Computed values

Calculations on a neutral arsenic-on-indium antisite defect in ordered In0.75Ga0.25As (P-43m) (supercell size: 32 atoms, reference: pure elements) with PET-OMat-S (machine-learned potential) yield a defect formation energy of 1.41 eV.

Calculations on a neutral Se-on-Ge antisite in GeSc2Se2Te2 (R3m) (28-atom cell, from the pure elements) with rVV10 yield a defect formation energy of 0.75 eV.

Calculations on a neutral lanthanum vacancy in LaMg4Ba (F-43m) (supercell size: 24 atoms, reference: pure elements) with PET-MAD-S 1.6 (machine-learned potential) yield a defect formation energy of 1.28 eV.

With DFT (PBEsol), we obtain for a neutral oxygen vacancy in AgLaO2 (P6_3/mmc) (supercell size: 32 atoms, reference: pure elements) (remark: doubtful: it includes the strain energy of another functional's geometry) a defect formation energy of 4.32 eV.

With DFT (LDA), we obtain for a neutral Si interstitial in Ge5Si (Imm2) (under -0.75% of biaxial strain in the (001) plane, 54-atom cell, Ge-rich) (remark: doubtful: it includes the strain energy of another functional's geometry) a defect formation energy of 3.47 eV.

With PET-MAD-S 1.6 (machine-learned potential), we obtain for a neutral germanium-on-tin antisite defect in Sn2GeSiO8 (C2) (supercell size: 24 atoms, reference: pure elements) a defect formation energy of -0.85 eV.

Calculations on a neutral P vacancy in AlBNP (P-6m2) (48-atom cell, from the pure elements) with DFT (LDA) (remark: doubtful: it includes the strain energy of another functional's geometry) yield a defect formation energy of 6.18 eV.

Calculations on a neutral sulfur vacancy (site 4 of 4) in ordered In0.25Ga0.75S (P3m1) (supercell size: 32 atoms, reference: pure elements) with DFT (r2SCAN) (remark: doubtful: it includes the strain energy of another functional's geometry) yield a defect formation energy of 3.35 eV.

Calculations on a neutral S interstitial in GeSSe (P3m1) (24-atom cell, from the pure elements) with DFT (LDA) (remark: doubtful: it includes the strain energy of another functional's geometry) yield a defect formation energy of 0.35 eV.

With DFT (LDA), we obtain for a neutral oxygen vacancy (site 1 of 2) in Sn2ZnMgO6 (R3) (supercell size: 40 atoms, reference: pure elements) (remark: doubtful: it includes the strain energy of another functional's geometry) a defect formation energy of 4.16 eV.

With DFT (PBEsol), we obtain for a neutral Te vacancy (next to 3 Sb) in ScGe2SbTe5 (P3m1) (36-atom cell, from the pure elements) (remark: doubtful: it includes the strain energy of another functional's geometry) a defect formation energy of 1.62 eV.

Calculations on a neutral S vacancy in TlYS2 (R-3m) (28-atom cell, from the pure elements) with DFT (PBEsol) yield a defect formation energy of 3.77 eV.

Calculations on the neutral sulfur self-interstitial in Cd2ZnSSe2 (Cm) (supercell size: 30 atoms, reference: pure elements) with PET-OMat-S (machine-learned potential) yield a defect formation energy of 1.09 eV.

Calculations on a neutral O interstitial in α-Ga4GeO8 (C2/m) (26-atom cell, from the pure elements) with MACE-MPA-0+D3(BJ) (machine-learned potential) yield a defect formation energy of 1.76 eV.

With PBE+D3(BJ), we obtain for a neutral copper-on-silver antisite defect in CuAgNa2O4 (Pm) ((100) biaxial strain ε = +0.5% (indexed on the ordered crystal's axes), 32 atoms per cell, elemental reference states) (remark: doubtful: it includes the strain energy of another functional's geometry) a defect formation energy of -1.51 eV.

With MACE-MPA-0 (machine-learned potential), we obtain for a neutral indium vacancy (site 2 of 3) in ordered In1.5Ga0.5O3 (R3) (supercell size: 40 atoms, reference: pure elements) a defect formation energy of 7.35 eV.

Calculations on the neutral rubidium self-interstitial in ordered Cs0.25Rb0.75H (Pm-3m) (supercell size: 32 atoms, reference: pure elements) with PBE+D4 (remark: doubtful: it includes the strain energy of another functional's geometry) yield a defect formation energy of 2.14 eV.

Calculations on a neutral Ti vacancy (site 3 of 4) in HfTi7N4 (Amm2) (24-atom cell, from the pure elements) with PET-MAD-S 1.6 (machine-learned potential) yield a defect formation energy of 3.69 eV.

Calculations on a neutral Li interstitial in Ba3AlAs3 (Cmce) (28-atom cell, from the pure elements) with RPBE (remark: doubtful: it includes the strain energy of another functional's geometry) yield a defect formation energy of 0.58 eV.

With DFT (r2SCAN), we obtain for a neutral aluminum vacancy in AlGaCu2O4 (C2/m) (32-atom supercell at +2.4% equibiaxial strain parallel to (10-10), pure elements as reservoirs) (remark: doubtful: it includes the strain energy of another functional's geometry) a defect formation energy of 10.06 eV.

With PET-OMat-S (machine-learned potential), we obtain for a neutral tellurium vacancy (site 1 of 7) in Mo3WSeTe7 (P3m1) (supercell size: 36 atoms, reference: pure elements) (remark: doubtful: it includes the strain energy of another functional's geometry) a defect formation energy of 2.06 eV.

With DFT (PBE), we obtain for a neutral silicon-on-tungsten antisite defect in tetragonal WSi2 (I4/mmm) (27-atom supercell, Si-rich conditions) (remark: doubtful: it includes the strain energy of another functional's geometry) a defect formation energy of 3.80 eV.

Calculations on a neutral zinc vacancy (site 3 of 5) in Zn5Mg2O7 (R3m) (supercell size: 42 atoms, reference: pure elements) with MACE-MPA-0 (machine-learned potential) yield a defect formation energy of 4.69 eV.

With DFT (PBEsol), we obtain for neutral copper in an interstitial position in ceria (CeO2) (24-atom supercell, Ce-rich conditions) a defect formation energy of 2.87 eV.